First-principles data

| Compound | Symmetry | Functional | Mean interatomic distance between cadmium and its 4 nearest neighbouring atoms [Å] | Mean interatomic distance between magnesium and its 4 nearest neighbouring atoms [Å] |
|---|---|---|---|---|
| monoclinic Be1 Cd2 Mg1 Te4 | Cm | r2SCAN | 2.806 | 2.820 |